DFT results

Zn₃Ta₂O₈ (C2/c, monoclinic) by r2SCAN meta-GGA -> average Bader volume per Zn atom 10.6 Å^3, average Bader volume per Ta atom 9.2 Å^3, average Bader volume per O atom 13.6 Å^3
LaMg₈Ag₄ (I4/mmm, tetragonal) by r2SCAN meta-GGA -> imaginary part of the interband dielectric function at 0.5 eV 143, imaginary part of the interband dielectric function at 0.75 eV 66, imaginary part of the interband dielectric function at 1 eV 36, imaginary part of the interband dielectric function at 1.25 eV 23, imaginary part of the interband dielectric function at 1.5 eV 16, imaginary part of the interband dielectric function at 2 eV 15
K₂MnNp₂Se₆ (C2/m, monoclinic) by r²SCAN+rVV10 -> Mn-projected spin moment magnitude from a calculation with spin-orbit coupling 4.44 μB, Np-projected spin moment magnitude from a calculation with spin-orbit coupling 2.87 μB
K₂InTe₂ (Cmc2₁, orthorhombic) by r²SCAN+rVV10 -> energy width ΔE of the hyperbolic window 1.26 eV, average imaginary part of the interband relative permittivity (800–2500 nm) 0.04